Calculated properties

crystal; symmetry; case; method; remark; result
1T-PtS₂ monolayer, free-standing, with one top-side S point vacancy and one Mn atom; -; -; RPBE on r2SCAN+rVV10 geometries; "the same calculation in r2SCAN+rVV10 missed its lab check; a lower state that displaces an atom of the sheet isn't counted"; "−ΔE_ads at the most stable site, relative to the free atom 3.10 eV; lowest-energy-site energy with respect to an adatom on the pristine monolayer -0.82 eV"
individual Mn atom on a free-standing 1H-WSe₂ membrane with a defect cut from its upper face by removing one W and three Se atoms bonded to it; -; -; HSE06+rVV10 on r2SCAN+rVV10 geometries; the same calculation in r2SCAN+rVV10 missed its lab check; "−ΔE_ads at the most stable site, relative to the free atom 3.69 eV; penetration transition-state energy vs. free atom -3.64 eV; lowest-energy-site energy with respect to an adatom on the pristine monolayer -3.43 eV; energy of the penetration transition state referenced to the adatom on the pristine sheet -3.38 eV"
one Mo atom on free-standing monolayer 1H-MoS2 with a 21.8° tilt boundary of pentagons and heptagons, with Mo-Mo bonds; -; -; HSE06+rVV10 on r2SCAN+rVV10 geometries; the same calculation in r2SCAN+rVV10 missed its lab check; "−ΔE_ads at the most stable site, relative to the free atom 5.14 eV; penetration transition-state energy vs. free atom -4.65 eV; lowest-energy-site energy with respect to an adatom on the pristine monolayer -3.93 eV; energy of the penetration transition state referenced to the adatom on the pristine sheet -3.44 eV"
Cu (copper); Fm3̄m, No. 225; substitutional Cl-F pair (both on Cu sites), 108-site supercell, 2.67 Å apart, on lattice sites 2.53 Å apart, sharing no host neighbours; PBEsol on rescaled r2SCAN geometries; the same calculation in r2SCAN missed its lab check on indium's pairs in Cu and Ag; Eb (positive if bound) 0.718 eV